GGA-PBEsol gives scheelite-type BaMoO4 (space group I41/a) a lowest optical phonon frequency at Γ (imaginary shown as negative) of 74.82 cm-1, a mean electronic dielectric constant ε_∞ of 3.667, a directionally averaged long-wavelength refractive index of 1.915 and an optical anisotropy Δn (n_e − n_o) of -0.005.
GGA-PBEsol gives trigonal Ga6P2AsSb3 (space group P3m1) an average volume per atom of 24.6 Å³/atom.